DFT results

Compound & Symmetry & System & Method & Remark & Result \\
\hline
In$_2$O$_3$(111) (bixbyite, hydroxylated, bridging OH: 3.4 nm⁻²) & - & surface In atom (bonded to 5 O, and to N of the adsorbate; 1.2 Å below the adsorbate-free surface's top heavy atom) beside the adsorbed product of the step OH* + aniline → NHPh* + H2O, adsorption density 0.56 nm⁻² & PBEsol ΔSCF on r2SCAN+rVV10 geometries & its calibration, in a metal, may not carry over; the product may have lower forms & core-level In 3d5/2 binding energy (from the vacuum level of the adsorbate-free surface, calibrated to one measured line) 448.31 eV \\
antipolar o-ZrO$_2$ (Pbca) with 9.38% Ca cation substitution compensated by 4.69% vacancies on the O sublattice & - & σ = 0, single SQS configuration, Zr$_{29}$Ca$_3$O$_{61}$ & r²SCAN & not checked against measurements & shortest edge of the pseudocubic cell 5.101 Å; middle edge of the pseudocubic cell 5.159 Å; longest edge of the pseudocubic cell 5.230 Å \\
ZnInGaO4 & R3m & As on Zn's site, ordered model, charge +1, no free-carrier scattering, 1e20 defects/cm³, averaged over directions & PBEsol (partly with r2SCAN force constants) + T-matrix and Boltzmann transport & the same calculation in r2SCAN missed its lab check on dopants that give free carriers; the defect's scattering is probably a little low; the real, disordered material conducts heat much less well; rough, as it relaxed to another structure than r2SCAN's; that move may be an artifact of one k-point & lattice thermal conductivity at 200 K 20.7 W/(m K); lattice thermal conductivity at 400 K 10.8 W/(m K); lattice thermal conductivity at 600 K 7.46 W/(m K) \\
an extra Cu atom in amorphous La2Hf2O7 & - & charge -1, Fermi level at mid-gap, mean over cells' lowest sites & r2SCAN+rVV10 on r2SCAN geometries & not checked against measurements; a learned potential made the glass & solution energy (against bulk Cu) 2.77 eV; solution energy (against a free Cu atom) -1.36 eV \\
gas-phase reaction HCl + cyclo[OSiH2OSiH2OSiH2OSiH2] → HOSiH2OSiH2OSiH2OSiH2Cl & - & second reactant: a molecular model of a siloxane ring of four Si; surface modeled: silica & ωB97X-D3(BJ) & - & H-Cl distance (broken bond, in the product) 4.16 Å; H-Cl Mayer bond order (broken bond, in the product) 0.00; H-O distance (new bond in the product) 0.96 Å; H-O Mayer bond order (new bond in the product) 0.93; Si-Cl distance (new bond in the product) 2.06 Å; Si-Cl Mayer bond order (new bond in the product) 1.10 \\
gas-phase dissociation PCl2(NEtMe) → PCl2 + NEtMe & - & - & r2SCAN-D4//ωB97X-D3(BJ) & not checked against measurements & bond dissociation energy at 0 K 2.77 eV \\
In-Ga-O in the amorphous phase (In:Ga at. ratio 3:1) & - & In atom (bonded to 6 O; 3.81 Å from the defect) at an O vacancy holding one H (charge +1; as H on metal; the missing O was bonded to 3 In and 1 Ga; nearest metals Ga at 1.7 Å, In at 2.2 Å, In at 2.5 Å, Ga at 3.3 Å and In at 3.4 Å) & r²SCAN & such values missed their lab check, which had only other elements; a learned potential made the glass & quadrupole coupling C_Q of ¹¹⁵In -161 MHz; field-gradient asymmetry η 0.33 \\
α-cristobalite SiO$_2$(101) slab bearing 4.9 NH$_2$ per square nanometer of surface & - & band of the N-H stretch of weakly hydrogen-bonded NH bonded to two Si (one mode per cell) at the reacting site after the step N-H* + SiMe3(NMe2) → N-SiMe3* + HNMe2, cell covering 1.6 square nanometres & rev-vdW-DF2 & such values missed their lab check in r2SCAN+rVV10; one of several forms of this termination; the product may have lower forms & harmonic wavenumber 3280 cm-1 \\
Et2S adsorbed on bare Cu(111) & - & not dissociated, surface concentration 1.14E14 cm-2 & vdW-DF2 & - & shortest bond from adsorbate S to surface Cu 2.52 Å \\
breaking of the Ga-O bond in a cluster model of Ga$_2$O$_3$, Ga(OH)$_2$(H$_2$O)-OGa(OH)$_2$(H$_2$O), on reaction with HF$_2$⁻ in the aqueous phase & - & 3 additional explicit water molecules, 1 M etchant, pathway in which the metal first binds the incoming group & ωB97M-V/SMD//B3LYP-D4 & this method missed its lab check; includes the metal's uptake of water; the metal may hold too few waters; forms with a further bridge, which can be much lower, were left out & electronic energy of the product complex relative to the separated reactants -112.5 kJ/mol \\
uncovered (111) face of iridium & - & C atom (bonded to 3 H and Al) of intact adsorbed AlMe2Cl, adsorption density 0.98 nm⁻² & RPBE ΔSCF on r2SCAN+rVV10 geometries & not checked against measurements; partly dissociated, with a bond stretched by over 18% & core-level C 1s binding-energy shift (relative to C bonded to 3 H and Al in gaseous AlMe2Cl, after adding the adsorbate-free surface's work function) -1.55 eV \\
one N atom replacing one O atom in amorphous In-Ga-Zn oxide (In:Ga:Zn atomic ratio 3:1:1) & - & O site, first-shell In at 2.10, 2.18, 2.23 and 2.40 Å in the undefected cell & DD-PBE0 & a learned potential made the glass; not checked against measurements, and a related check on crystals missed; a single hole may be bound too weakly; one site in one model & effective correlation energy U 0.19 eV \\
NH$_2$/NH-terminated amorphous Si$_3$N$_4$ (4.3 NH$_2$/nm², 4.3 NH/nm²) & - & MoO2Cl2 adsorbed on a full inhibitor layer of pinacolborane (bound by HBpin + H* → BC6H12O2* + H2; 1.7 per nm²), lateral cell area 1.16 nm², under 10 Pa of gas & transition-state theory on rev-vdW-DF2//r2SCAN+rVV10 & not checked against measurements; one patch of a glass that a learned potential made; the slab has a lower form; with estimated vibrations & log10 of the equilibrium fractional coverage by the intact molecule, ignoring reactions (400 °C) -9.7 \\
gaseous Fe2(C4H14NSi2)4 (C4H14NSi2 has SMILES C[SiH](C)[N-][SiH](C)C) & - & from the crystal with space group P-1, 1 formula unit per primitive cell & rev-vdW-DF2 & the crystal's bond lengths may be wrong, to judge by measurements & dipole moment 0.96 D; mean Fe-N bond length 1.965 Å; mean bridged Fe-Fe distance 2.487 Å \\
one N2 molecule on free-standing monolayer 1H-MoS2 with one S vacancy in the upper face & - & - & rev-vdW-DF2 on r2SCAN+rVV10 geometries & r2SCAN+rVV10 missed its lab check on the few such cases measured & adsorption energy (in its physisorption well on the upper side, negative if bound) -0.139 eV \\
an adlayer of atomic B on Co(0001) & - & 0.85 nm² cell & optB88-vdW//rev-vdW-DF2 & not checked against measurements; lies above a mixture of thinner and denser layers in rev-vdW-DF2; may be far too high, as forms that rebuild the surface were set aside & mean formation energy per adsorbate (12.9 per nm², against BH3(g) and H2(g)) -0.94 eV \\
Si-C bond breaking by HF in the water-solvated SiF$_3$-CH$_3$ cluster model of a low-permittivity organosilicate & - & 6 additional explicit water molecules, 1 M etchant, associative mechanism & ωB97M-V/SMD//B3LYP-D4 & this method missed its lab check & Gibbs energy of the product complex relative to the separated reactants (25 °C) -81.4 kJ/mol \\
Si & - & $\mathrm{Mn_{Si}}$, charge -2, spin 5/2, about Td symmetry, nucleus: Si with 4 Si at 2.34 to 2.36 Å, 5.96 Å from the atom with the most spin, mean of 12 alike & DD-PBE0 on HSE06 geometries & the isotropic part lacks core polarization & isotropic ²⁹Si hyperfine coupling a -3.59 MHz; axial ²⁹Si hyperfine coupling b (A∥ = a + 2b) -0.34 MHz \\
bare HfO$_2$(-111) slab of the monoclinic polymorph & - & reaction Hf(NMe2)4 → Hf(NMe2)3* + NMe2* (dissociative adsorption), cell cross-section 1.31 nm² parallel to the surface & ωB97M-V//r2SCAN+rVV10 & not checked against measurements; other bonds change too & reaction energy (from the separated reactants to the product) -3.37 eV \\
Ti adatom on a free-standing 1H-WSe$_2$ monolayer containing a single top-layer Se vacancy & - & - & r2SCAN+rVV10 & this method missed its lab check & binding energy (at its deepest site, against the free atom, positive if bound) 4.94 eV; energy relative to the free atom (at the transition state for passing through) -1.23 eV; energy relative to bulk Ti (at its deepest site) -0.06 eV; energy relative to bulk Ti (at the transition state for passing through) 3.65 eV; energy relative to an adatom on the pristine sheet (at its deepest site) -3.39 eV; energy relative to an adatom on the pristine sheet (at the transition state for passing through) 0.32 eV \\
wz-GaN with Zr and compensating vacancies on 18.8% and 6.25% of the cation lattice sites, respectively & - & zero stress, one Ga$_{36}$Zr$_9$N$_{48}$ SQS supercell, best unconstrained minimum-energy path found for switching 48 f.u. & r2SCAN+rVV10 & - & volume per cation site (at the transition state) 24.56 Å³; c/a ratio (at the transition state) 1.608; theoretical band gap (at the transition state) 1.97 eV \\
rutile GeO$_2$ & - & $\mathrm{F_{O}}$, direction-averaged, q = +1, n$_{def}$ = 1e20 cm⁻³, carrier-phonon scattering not included & HSE06 (partly with r2SCAN force constants) + T-matrix and Boltzmann transport & the same calculation in r2SCAN missed its lab check on dopants that give free carriers & lattice thermal conductivity at 300 K (with only the defect's mass change) 52.3 W/(m K) \\
CHCHO* + O* → CHCO* + OH* step on the (111) surface of Mo & - & - & rev-vdW-DF2 & - & C-H distance in the transition state (breaking bond) 1.46 Å; H-O distance in the transition state (forming bond) 1.35 Å; magnitude of the transition state's imaginary frequency (rigid slab) 1527 cm-1; net Bader charge on the adsorbate in the transition state -2.42 e; zero-point correction to the forward barrier -0.20 eV \\
CH$_2$CH(ads) on Al-terminated CuAl$_2$(001), θ phase & - & - & optB88-vdW//rev-vdW-DF2 & the same calculation in rev-vdW-DF2 missed its lab check & formation energy (against CH4(g) and H2(g)) 1.24 eV \\